Calculated properties

alpha-trisilicon tetranitride [No. 159] by r²SCAN → mean linear thermal expansion (100 K) 0.0 ppm/K, mean linear thermal expansion (200 K) 0.4 ppm/K, mean linear thermal expansion (300 K) 1.2 ppm/K, mean linear thermal expansion (400 K) 1.9 ppm/K, mean linear thermal expansion (500 K) 2.4 ppm/K, mean linear thermal expansion (700 K) 3.0 ppm/K [experimental value: linear thermal expansion coefficient = 2.8 10⁻⁶/K (α, 298 to 1273 K)]